First-principles data

r2SCAN meta-GGA gives Sn migration by the vacancy mechanism in OsAl in Pm-3m (on Os's site, paired with a vacancy of Os) (remark: not checked against measurements) a solute–vacancy binding enthalpy at 0 K (positive when the pair is bound) of 0.27 eV.
r2SCAN meta-GGA gives vacancy-mediated Sc diffusion in niobium disilicide in P6222 (substituting for Nb, as a complex with a vacant Nb site) (remark: not checked against measurements) a solute–vacancy binding enthalpy at 0 K (positive when the pair is bound) of 0.15 eV.
RPBE on r2SCAN geometries predicts that vacancy-mediated Pd diffusion in trinickel silicide in Pm-3m (substituting for Ni, as a complex with a vacant Ni site) (remark: not checked against measurements) has a solute–vacancy binding enthalpy at 0 K (positive when the pair is bound) of 0.20 eV.
r2SCAN meta-GGA gives vacancy-mediated Ca diffusion in Al3Ni2 in P-3m1 (substituting for Al, as a complex with a vacant Al site) (remark: not checked against measurements; the host rearranges differently round the pair and the lone vacancy) a solute–vacancy binding enthalpy at 0 K (positive when the pair is bound) of 2.37 eV.
optB86b-vdW on r2SCAN geometries gives vacancy-mediated Re diffusion in AlSc in Pm-3m (substituting for Al, as a complex with a vacant Al site) (remark: not checked against measurements) a solute–vacancy binding enthalpy at 0 K (positive when the pair is bound) of -0.04 eV.
optB86b-vdW on r2SCAN geometries gives vacancy-mediated Ga diffusion in iridium oxide in P42/mnm (substituting for Ir, as a complex with a vacant Ir site) (remark: not checked against measurements) a solute–vacancy binding enthalpy at 0 K (positive when the pair is bound) of 0.00 eV.
optB86b-vdW on r2SCAN geometries predicts that vacancy-mediated Nb diffusion in ruthenium monosilicide in Pm-3m (substituting for Si, as a complex with a vacant Si site) (remark: not checked against measurements; may not be converged with the cell's size) has a solute–vacancy binding enthalpy at 0 K (positive when the pair is bound) of 0.36 eV.
PBEsol on r2SCAN geometries gives Bi migration by the vacancy mechanism in TiSi in Pnma (on Si's site, paired with a vacancy of Si, axes b < c < a) (remark: not checked against measurements) a solute–vacancy binding enthalpy at 0 K (positive when the pair is bound) of 1.28 eV.
r2SCAN meta-GGA predicts that vacancy-mediated Mg diffusion in AlTi2N in P63/mmc (substituting for Al, as a complex with a vacant Al site) (remark: not checked against measurements) has a solute–vacancy binding enthalpy at 0 K (positive when the pair is bound) of -0.03 eV.
optB86b-vdW on r2SCAN geometries gives vacancy-mediated Na diffusion in molybdenum mononitride in Pnma (substituting for Mo, with an Mo vacancy partner, cell setting b < c < a) (remark: not checked against measurements; the perfect host can distort, which makes this less sure; a structure wasn't relaxed in its final electronic state) a solute–vacancy binding enthalpy at 0 K (positive when the pair is bound) of 0.11 eV.
r2SCAN meta-GGA predicts that vacancy-mediated Zn diffusion in niobium nitride in P-6m2 (substituting for Nb, as a complex with a vacant Nb site) (remark: not checked against measurements) has a solute–vacancy binding enthalpy at 0 K (positive when the pair is bound) of 0.63 eV.